* Ca2PBr (R-3m), temperature: 300, mass of: P, mass: 74.9: Boltzmann equation in r2SCAN+rVV10, with P's mass set to 74.9 relative coherence contribution to the lattice thermal conductivity at 300 K (BTE, r2SCAN, one element's mass changed) 3.45 %, four-phonon scattering fraction for heat-carrying modes at 300 K from the Boltzmann transport equation with r2SCAN and an altered atomic mass for one element 15.8 %, mean free path above which phonons carry half of the heat at 300 K (Boltzmann transport equation, r²SCAN, altered mass for one element) 10.0 nm, BTE-calculated LTC along the a axis at 300 K using r2SCAN with one element assigned a different mass 3.19 W/mK, κl,b (300 K, BTE, r2SCAN, mass substitution on one element) 3.19 W/mK, c-axis lattice thermal conductivity at 300 K from the Boltzmann transport equation in r2SCAN with the atomic mass of one element altered 1.92 W/mK
* thallium platinum sulfide (TlPt2S3) (P-3m1), temperature: 300, mass of: S, mass: 79.0: Boltzmann equation in r2SCAN, with S's mass set to 79 relative coherence contribution to the lattice thermal conductivity at 300 K (BTE, r2SCAN, one element's mass changed) 6.66 %, four-phonon scattering fraction for heat-carrying modes at 300 K from the Boltzmann transport equation with r2SCAN and an altered atomic mass for one element 12.6 %, mean free path above which phonons carry half of the heat at 300 K (Boltzmann transport equation, r²SCAN, altered mass for one element) 14.4 nm, BTE-calculated LTC along the a axis at 300 K using r2SCAN with one element assigned a different mass 3.14 W/mK, κl,b (300 K, BTE, r2SCAN, mass substitution on one element) 3.14 W/mK, c-axis lattice thermal conductivity at 300 K from the Boltzmann transport equation in r2SCAN with the atomic mass of one element altered 0.33 W/mK
* CdGaON (Pmn21), temperature: 300, mass of: Ga, mass: 46.4: Boltzmann equation in r2SCAN, with Ga's mass set to 46.4 relative coherence contribution to the lattice thermal conductivity at 300 K (BTE, r2SCAN, one element's mass changed) 0.50 %, four-phonon scattering fraction for heat-carrying modes at 300 K from the Boltzmann transport equation with r2SCAN and an altered atomic mass for one element 9.2 %, mean free path above which phonons carry half of the heat at 300 K (Boltzmann transport equation, r²SCAN, altered mass for one element) 55.7 nm, BTE-calculated LTC along the a axis at 300 K using r2SCAN with one element assigned a different mass 28.10 W/mK, κl,b (300 K, BTE, r2SCAN, mass substitution on one element) 15.60 W/mK, c-axis lattice thermal conductivity at 300 K from the Boltzmann transport equation in r2SCAN with the atomic mass of one element altered 19.98 W/mK
* chalcopyrite CuAlS2 (I-42d), temperature: 300, mass of: Al, mass: 150.0: Boltzmann equation in r2SCAN, with Al's mass set to 150 relative coherence contribution to the lattice thermal conductivity at 300 K (BTE, r2SCAN, one element's mass changed) 0.88 %, four-phonon scattering fraction for heat-carrying modes at 300 K from the Boltzmann transport equation with r2SCAN and an altered atomic mass for one element 18.8 %, mean free path above which phonons carry half of the heat at 300 K (Boltzmann transport equation, r²SCAN, altered mass for one element) 365.7 nm, BTE-calculated LTC along the a axis at 300 K using r2SCAN with one element assigned a different mass 12.59 W/mK, κl,b (300 K, BTE, r2SCAN, mass substitution on one element) 12.59 W/mK, c-axis lattice thermal conductivity at 300 K from the Boltzmann transport equation in r2SCAN with the atomic mass of one element altered 14.19 W/mK
* scandium gallium oxide (Sc3GaO6) (R-3), temperature: 300, mass of: Ga, mass: 45.0: Boltzmann equation in r2SCAN, with Ga's mass set to 45 relative coherence contribution to the lattice thermal conductivity at 300 K (BTE, r2SCAN, one element's mass changed) 6.19 %, four-phonon scattering fraction for heat-carrying modes at 300 K from the Boltzmann transport equation with r2SCAN and an altered atomic mass for one element 2.5 %, mean free path above which phonons carry half of the heat at 300 K (Boltzmann transport equation, r²SCAN, altered mass for one element) 54.8 nm, BTE-calculated LTC along the a axis at 300 K using r2SCAN with one element assigned a different mass 14.56 W/mK, κl,b (300 K, BTE, r2SCAN, mass substitution on one element) 14.56 W/mK, c-axis lattice thermal conductivity at 300 K from the Boltzmann transport equation in r2SCAN with the atomic mass of one element altered 13.25 W/mK
* CdAlSbS (R3m), temperature: 300, mass of: Cd, mass: 159.3: Boltzmann equation in r2SCAN+rVV10, with Cd's mass set to 159.3 relative coherence contribution to the lattice thermal conductivity at 300 K (BTE, r2SCAN, one element's mass changed) 0.57 %, four-phonon scattering fraction for heat-carrying modes at 300 K from the Boltzmann transport equation with r2SCAN and an altered atomic mass for one element 20.2 %, mean free path above which phonons carry half of the heat at 300 K (Boltzmann transport equation, r²SCAN, altered mass for one element) 77.3 nm, BTE-calculated LTC along the a axis at 300 K using r2SCAN with one element assigned a different mass 9.81 W/mK, κl,b (300 K, BTE, r2SCAN, mass substitution on one element) 9.81 W/mK, c-axis lattice thermal conductivity at 300 K from the Boltzmann transport equation in r2SCAN with the atomic mass of one element altered 7.60 W/mK
* kesterite Ag2ZnSiS4, temperature: 300, mass of: S, mass: 127.6: Boltzmann equation in r2SCAN+rVV10, with S's mass set to 127.6 relative coherence contribution to the lattice thermal conductivity at 300 K (BTE, r2SCAN, one element's mass changed) 23.68 %, four-phonon scattering fraction for heat-carrying modes at 300 K from the Boltzmann transport equation with r2SCAN and an altered atomic mass for one element 31.3 %, mean free path above which phonons carry half of the heat at 300 K (Boltzmann transport equation, r²SCAN, altered mass for one element) 3.8 nm, BTE-calculated LTC along the a axis at 300 K using r2SCAN with one element assigned a different mass 0.73 W/mK, κl,b (300 K, BTE, r2SCAN, mass substitution on one element) 0.73 W/mK, c-axis lattice thermal conductivity at 300 K from the Boltzmann transport equation in r2SCAN with the atomic mass of one element altered 0.53 W/mK
* lanthanum vanadium nitride (LaVN3) (P1), temperature: 300, grain: 20, mass of: V, mass: 180.9: Boltzmann equation in r2SCAN, with V's mass set to 180.9 relative coherence contribution to the lattice thermal conductivity at 300 K (BTE, r2SCAN, one element's mass changed) 2.30 %, four-phonon scattering fraction for heat-carrying modes at 300 K from the Boltzmann transport equation with r2SCAN and an altered atomic mass for one element 5.5 %, mean free path above which phonons carry half of the heat at 300 K (Boltzmann transport equation, r²SCAN, altered mass for one element) 37.5 nm, BTE-calculated LTC along the a axis at 300 K using r2SCAN with one element assigned a different mass 9.31 W/mK, κl,b (300 K, BTE, r2SCAN, mass substitution on one element) 6.60 W/mK, c-axis lattice thermal conductivity at 300 K from the Boltzmann transport equation in r2SCAN with the atomic mass of one element altered 6.31 W/mK
* strontium hafnium selenide (Sr6HfSe8) (Fm-3m), temperature: 300, grain: 20, mass of: Se, mass: 35.0: Boltzmann equation in r2SCAN, with Se's mass set to 35 relative coherence contribution to the lattice thermal conductivity at 300 K (BTE, r2SCAN, one element's mass changed) 5.10 %, four-phonon scattering fraction for heat-carrying modes at 300 K from the Boltzmann transport equation with r2SCAN and an altered atomic mass for one element 6.1 %, mean free path above which phonons carry half of the heat at 300 K (Boltzmann transport equation, r²SCAN, altered mass for one element) 61.3 nm, BTE-calculated LTC along the a axis at 300 K using r2SCAN with one element assigned a different mass 3.61 W/mK, κl,b (300 K, BTE, r2SCAN, mass substitution on one element) 3.61 W/mK, c-axis lattice thermal conductivity at 300 K from the Boltzmann transport equation in r2SCAN with the atomic mass of one element altered 3.61 W/mK
* chalcopyrite LiGaTe2 (I-42d), temperature: 300, grain: 20, mass of: Li, mass: 107.9: Boltzmann equation in r2SCAN+rVV10, with Li's mass set to 107.9 relative coherence contribution to the lattice thermal conductivity at 300 K (BTE, r2SCAN, one element's mass changed) 2.88 %, four-phonon scattering fraction for heat-carrying modes at 300 K from the Boltzmann transport equation with r2SCAN and an altered atomic mass for one element 14.6 %, mean free path above which phonons carry half of the heat at 300 K (Boltzmann transport equation, r²SCAN, altered mass for one element) 76.7 nm, BTE-calculated LTC along the a axis at 300 K using r2SCAN with one element assigned a different mass 2.50 W/mK, κl,b (300 K, BTE, r2SCAN, mass substitution on one element) 2.50 W/mK, c-axis lattice thermal conductivity at 300 K from the Boltzmann transport equation in r2SCAN with the atomic mass of one element altered 3.01 W/mK
* ZnBeO2 (I-42d), temperature: 300, mass of: Be, mass: 65.4: Boltzmann equation in r2SCAN, with Be's mass set to 65.4 relative coherence contribution to the lattice thermal conductivity at 300 K (BTE, r2SCAN, one element's mass changed) 1.36 %, four-phonon scattering fraction for heat-carrying modes at 300 K from the Boltzmann transport equation with r2SCAN and an altered atomic mass for one element 4.4 %, mean free path above which phonons carry half of the heat at 300 K (Boltzmann transport equation, r²SCAN, altered mass for one element) 139.3 nm, BTE-calculated LTC along the a axis at 300 K using r2SCAN with one element assigned a different mass 31.70 W/mK, κl,b (300 K, BTE, r2SCAN, mass substitution on one element) 31.70 W/mK, c-axis lattice thermal conductivity at 300 K from the Boltzmann transport equation in r2SCAN with the atomic mass of one element altered 25.98 W/mK
* chalcopyrite MgSnAs2 (I-42d), temperature: 300, mass of: Mg, mass: 118.7: Boltzmann equation in r2SCAN+rVV10, with Mg's mass set to 118.7 relative coherence contribution to the lattice thermal conductivity at 300 K (BTE, r2SCAN, one element's mass changed) 1.12 %, four-phonon scattering fraction for heat-carrying modes at 300 K from the Boltzmann transport equation with r2SCAN and an altered atomic mass for one element 12.8 %, mean free path above which phonons carry half of the heat at 300 K (Boltzmann transport equation, r²SCAN, altered mass for one element) 284.1 nm, BTE-calculated LTC along the a axis at 300 K using r2SCAN with one element assigned a different mass 11.28 W/mK, κl,b (300 K, BTE, r2SCAN, mass substitution on one element) 11.28 W/mK, c-axis lattice thermal conductivity at 300 K from the Boltzmann transport equation in r2SCAN with the atomic mass of one element altered 12.17 W/mK
* corundum-type Mg4Ta2O9 (P-3c1), temperature: 300, mass of: Ta, mass: 92.9: Boltzmann equation in r2SCAN, with Ta's mass set to 92.9 relative coherence contribution to the lattice thermal conductivity at 300 K (BTE, r2SCAN, one element's mass changed) 7.09 %, four-phonon scattering fraction for heat-carrying modes at 300 K from the Boltzmann transport equation with r2SCAN and an altered atomic mass for one element 3.8 %, mean free path above which phonons carry half of the heat at 300 K (Boltzmann transport equation, r²SCAN, altered mass for one element) 50.3 nm, BTE-calculated LTC along the a axis at 300 K using r2SCAN with one element assigned a different mass 8.48 W/mK, κl,b (300 K, BTE, r2SCAN, mass substitution on one element) 8.48 W/mK, c-axis lattice thermal conductivity at 300 K from the Boltzmann transport equation in r2SCAN with the atomic mass of one element altered 9.22 W/mK
* Cu2Al2TeS3 (C2), temperature: 300, mass of: Al, mass: 69.7: Boltzmann equation in r2SCAN, with Al's mass set to 69.7 relative coherence contribution to the lattice thermal conductivity at 300 K (BTE, r2SCAN, one element's mass changed) 1.71 %, four-phonon scattering fraction for heat-carrying modes at 300 K from the Boltzmann transport equation with r2SCAN and an altered atomic mass for one element 12.7 %, mean free path above which phonons carry half of the heat at 300 K (Boltzmann transport equation, r²SCAN, altered mass for one element) 167.1 nm, BTE-calculated LTC along the a axis at 300 K using r2SCAN with one element assigned a different mass 7.64 W/mK, κl,b (300 K, BTE, r2SCAN, mass substitution on one element) 6.12 W/mK, c-axis lattice thermal conductivity at 300 K from the Boltzmann transport equation in r2SCAN with the atomic mass of one element altered 6.90 W/mK
* MgZnTeSe (P3m1), temperature: 300, mass of: Se, mass: 32.1: Boltzmann equation in r2SCAN, with Se's mass set to 32.1 relative coherence contribution to the lattice thermal conductivity at 300 K (BTE, r2SCAN, one element's mass changed) 0.41 %, four-phonon scattering fraction for heat-carrying modes at 300 K from the Boltzmann transport equation with r2SCAN and an altered atomic mass for one element 15.4 %, mean free path above which phonons carry half of the heat at 300 K (Boltzmann transport equation, r²SCAN, altered mass for one element) 130.0 nm, BTE-calculated LTC along the a axis at 300 K using r2SCAN with one element assigned a different mass 15.55 W/mK, κl,b (300 K, BTE, r2SCAN, mass substitution on one element) 15.55 W/mK, c-axis lattice thermal conductivity at 300 K from the Boltzmann transport equation in r2SCAN with the atomic mass of one element altered 10.29 W/mK
* zinc telluride (ZnTe), temperature: 300, mass of: Zn, mass: 4.0: Boltzmann equation in r2SCAN, with Zn's mass set to 4 relative coherence contribution to the lattice thermal conductivity at 300 K (BTE, r2SCAN, one element's mass changed) 1.00 %, four-phonon scattering fraction for heat-carrying modes at 300 K from the Boltzmann transport equation with r2SCAN and an altered atomic mass for one element 16.0 %, mean free path above which phonons carry half of the heat at 300 K (Boltzmann transport equation, r²SCAN, altered mass for one element) 276.8 nm, BTE-calculated LTC along the a axis at 300 K using r2SCAN with one element assigned a different mass 40.20 W/mK, κl,b (300 K, BTE, r2SCAN, mass substitution on one element) 40.20 W/mK, c-axis lattice thermal conductivity at 300 K from the Boltzmann transport equation in r2SCAN with the atomic mass of one element altered 40.20 W/mK